Computed values

When H2(ads) on Ru(0001) precovered with cyclopentadienyl (Cp) groups at 2.5 per nm² (supercell area of 1.59 nm²) is calculated with rev-vdW-DF2 (remark: an adsorbed state may be short-lived), the net Bader charge on the adsorbate is -0.11 e, the work function change on adsorption is -0.09 eV and the highest harmonic wavenumber of the adsorbate is 2016 cm-1. When H2O on Si(100)-(2×1) where every dimer carries one OH on one atom and one H on the other, the OH always on the same side of the row (non-dissociative adsorption, θ = 0.85 nm⁻²) is calculated with r2SCAN+rVV10, the net Bader charge on the adsorbate is 0.00 e and the vacuum level shift on adsorption is 0.30 eV.